First-principles data

[MACE-MPA-0 (machine-learned potential)] Sn4S5Se3 in R3m: formation energy per atom = -0.38 eV atom⁻¹
[DFT (PBEsol)] TaWMo₂N₄ in Pmm2, no. 25 (remark: doubtful: it includes the strain energy of another functional's geometry): formation energy per atom = -0.69 eV atom⁻¹
[r2SCAN meta-GGA] ordered Zr₀.₂₅Ti₀.₇₅Si in P2₁/m, no. 11: formation energy per atom = -0.82 eV atom⁻¹
[DFT-LDA] GaAl5Sb3As3 in P3m1 (remark: doubtful: it includes the strain energy of another functional's geometry): formation energy per atom = -0.27 eV atom⁻¹
[DFT-LDA] In₂BiSbTe₄ in C2/m, no. 12 (remark: doubtful: it includes the strain energy of another functional's geometry): formation energy per atom = -0.20 eV atom⁻¹
[DFT (PBE)] Li₂PbIn in Fm3̄m, no. 225: formation energy per atom = -0.28 eV atom⁻¹
[DFT-LDA] ordered PbGe₀.₅Si₀.₅O₄ in Cmm2, no. 35 (remark: doubtful: it includes the strain energy of another functional's geometry): formation energy per atom = -1.75 eV atom⁻¹
[WC] rock-salt CsBr: formation energy per atom = -2.13 eV atom⁻¹ [lab value: CsBr (Pm-3m): formation enthalpy -400 kJ/mol (298 K)]
[PET-OMat-S (machine-learned potential)] HfCu₃ in P6₃/mmc, no. 194: formation energy per atom = 0.01 eV atom⁻¹
[RPBE] YInV₂O₈ in I4̄, no. 82 (remark: doubtful: it includes the strain energy of another functional's geometry): formation energy per atom = -2.30 eV atom⁻¹
[r2SCAN meta-GGA] Cu₂ZnTiS₄ in I4̄, no. 82: formation energy per atom = -0.93 eV atom⁻¹
[DFT (PBE)] Bi2OSeTe in R3m (remark: doubtful: it includes the strain energy of another functional's geometry): formation energy per atom = -0.45 eV atom⁻¹
[PET-MAD-S 1.6 (machine-learned potential)] Cu2PF in P-4m2: formation energy per atom = -0.52 eV atom⁻¹
[DFT (PBE)] NaCoO2 in R3m: formation energy per atom = -1.27 eV atom⁻¹
[rVV10] CdPbSe₂ in P6̄m2, no. 187: formation energy per atom = -0.30 eV atom⁻¹
[r2SCAN+SOC] Cs₂LiSbI₆ in Fm3̄m, no. 225 (remark: doubtful: it includes the strain energy of another functional's geometry): formation energy per atom = -1.29 eV atom⁻¹